{"compound": "Zn4HgSeTe4", "space_group": "P1", "system": "+1.6% biaxial strain in the (001) plane", "method": "DFT-HSE06", "lattice constant a [Å]": 6.239, "length of lattice vector b [Å]": 7.620, "cell length c [Å]": 7.444, "crystal density [g/cc]": 5.947, "average nearest-neighbour interatomic distance [Å]": 2.606, "shortest Te–X distance (X in the first shell) [Å]": 2.657}
{"compound": "MgZnSe2", "space_group": "P3m1", "method": "DFT-PBEsol", "lattice constant a [Å]": 4.086, "cell length c [Å]": 6.711, "crystal density [g/cc]": 4.238, "average nearest-neighbour interatomic distance [Å]": 2.475}